Computed values

ZrPd5Al4 in P4/mmm by r2SCAN => zirconium electric field gradient (Vzz) -6.08 ×10²¹ V/m², zirconium electric field gradient (EFG) asymmetry parameter 0.00, Zr quadrupolar coupling magnitude 25.9 MHz, maximum zirconium nuclear quadrupole resonance (NQR) frequency 7.77 MHz
CsRbSiSeS₂ in #12 by r2SCAN+rVV10 => mh* along b 1.0 m_e, hole effective mass at 18° from [101] 2.1 m_e, hole effective mass at 4° from [10−1] 4.2 m_e